{"compound": "BaMgCu2P2", "space_group": "P-3m1", "system": "-1% biaxial strain in the (11-20) plane", "method": "r2SCAN", "minimum optical phonon frequency ω_min at the Γ point (imaginary modes negative) [1/cm]": 78.10}
{"compound": "AuLaSi", "space_group": "#47", "system": "keeping the LaZnSi lattice", "method": "HSE06", "theoretical Eg [eV]": 0.00}
{"compound": "Zn2RhCa", "space_group": "#160", "system": "keeping the CaAgZn2 lattice", "method": "PBEsol", "intrinsic resistivity at 300 K [uOhm cm]": 21.7}
{"compound": "Al2Pt2LaSc", "space_group": "#164", "system": "at 8 GPa", "method": "r2SCAN", "minimum optical phonon frequency ω_min at the Γ point (imaginary modes negative) [1/cm]": 80.56}
{"compound": "YLa2Sc", "space_group": "#119", "method": "r2SCAN+SOC", "volume [Å³/atom]": 32.9}
{"compound": "SnPt6Ta", "space_group": "#123", "method": "r2SCAN", "remark": "without LO-TO splitting", "top zone-centre optical mode [1/cm]": 174}
{"compound": "ZrHfCa2SbP3", "space_group": "#6", "method": "r2SCAN", "E_form [eV/atom]": -1.30}
{"compound": "SnCdZn6Se8", "space_group": "P-42m", "method": "PBEsol", "theoretical Eg [eV]": 0.00}